At the BEEF-vdW on rev-vdW-DF2 geometries level, an ordered monolayer of the phosphonic acid C12H27O3P (R-PO(OH)2 → RPO3* + H2, R = dodecyl) on pristine (0001) facet of Ru (remark: not checked against measurements; a small difference, which magnifies errors) shows an energy change per molecule added on taking the packing density from 3.17 to 3.97 per nm² (negative if energy is released) of -2.9 eV and an energy change per molecule added on taking the packing density from 3.97 to 4.54 per nm² (negative if energy is released) of -1.5 eV.
According to optB88-vdW//r²SCAN+rVV10, an inhibitor layer of trimethoxy(propyl)silane (bound by Si(nPr)(OMe)3 + H* → SiC5H13O2* + CH4O) on methylated amorphous SiO2 as a model for SiOCH, with 2.8 Si–CH3 nm⁻² and 1.4 OH nm⁻² (cell footprint 1.45 nm²) (remark: r2SCAN+rVV10 missed its lab check on layers' densities and losses; another form might fill its gaps; one patch of a glass that a learned potential made; the slab may have a lower form; this layer may not form) has a stepwise reaction energy per added molecule for a coverage increase from 0 to 0.7 molecules/nm² of -0.93 eV and a stepwise reaction energy per added molecule for a coverage increase from 0.7 to 1.4 molecules/nm² of 0.47 eV.
According to optB88-vdW on rev-vdW-DF2 geometries, an ordered monolayer of the phosphonic acid C18H39O3P (R-PO(OH)2 → RPO3H* + ½ H2, R = octadecyl) on bare Cu(111) (remark: not checked against measurements; a small difference, which magnifies errors) has an energy change per molecule added on taking the packing density from 3.64 to 4.55 per nm² (negative if energy is released) of -3.6 eV and an energy change per molecule added on taking the packing density from 4.55 to 5.21 per nm² (negative if energy is released) of -3.8 eV.
According to BEEF-vdW on rev-vdW-DF2 geometries, an ordered monolayer of the alkyne C6H10 (R-C≡CH → RCC* + ½ H2, R = butyl) on pristine (110) facet of Mo (remark: not checked against measurements; a small difference, which magnifies errors) has an energy change per molecule added on taking the packing density from 3.58 to 4.09 per nm² (negative if energy is released) of -2.4 eV and an energy change per molecule added on taking the packing density from 4.09 to 4.77 per nm² (negative if energy is released) of -2.8 eV.
According to rev-vdW-DF2//r²SCAN+rVV10, an inhibitor layer of 1,3-dimethylimidazol-2-ylidene (bound by IMe → IMe*) on amorphous Al2O3 with 7.2 OH per 100 Å² of surface (cell footprint 1.11 nm²) (remark: r2SCAN+rVV10 missed its lab check on layers' densities and losses; one more molecule would fit; one patch of a glass that a learned potential made; the slab has a lower form) has a stepwise reaction energy per added molecule for a coverage increase from 0 to 0.9 molecules/nm² of -1.80 eV and a stepwise reaction energy per added molecule for a coverage increase from 0.9 to 1.8 molecules/nm² of -0.63 eV.
At the optB88-vdW on rev-vdW-DF2 geometries level, an ordered monolayer of the phosphonic acid C6H6F9O3P (R-PO(OH)2 → RPO3H* + H*, R = 1H,1H,2H,2H-perfluorohexyl, H* on a surface anion) on bare (-111)-oriented monoclinic HfO2 surface (remark: not checked against measurements; a small difference, which magnifies errors; at one density or more, protons moved, so the layer isn't quite the equation's product) shows an energy change per molecule added on taking the packing density from 2.29 to 3.44 per nm² (negative if energy is released) of -3.2 eV.
At the BEEF-vdW on rev-vdW-DF2 geometries level, an ordered monolayer of the silanetriol C8H20O3Si (O-H* + R-Si(OH)3 → O-Si(OH)2R* + H2O, R = octyl) on β-Si3N4(0001) with 6.0 OH and 6.0 NH per nm² (remark: not checked against measurements; the silanes aren't cross-linked; a small difference, which magnifies errors) shows an energy change per molecule added on taking the packing density from 2.00 to 4.00 per nm² (negative if energy is released) of -0.2 eV.
At the BEEF-vdW on rev-vdW-DF2 geometries level, an ordered monolayer of the phosphonic acid C8H19O3P (R-PO(OH)2 → RPO3* + H2, R = octyl) on bare W(110) (remark: not checked against measurements; a small difference, which magnifies errors) shows an energy change per molecule added on taking the packing density from 3.54 to 4.04 per nm² (negative if energy is released) of -3.2 eV and an energy change per molecule added on taking the packing density from 4.04 to 4.72 per nm² (negative if energy is released) of -3.3 eV.